First-principles data

TiZn2 in Fd-3m by r²SCAN -> unscreened Drude ħω_p 4.15 eV, energy of the lowest plasmon mode 14.24 eV, LSPR quality factor −ε′/ε″ (λ = 633 nm) 0.23, opaque-surface solar absorptance α$_{sol}$ 42 %, visible light transmittance of a 10 nm film 27 %, average interband ε₂ between 800 and 2500 nm 34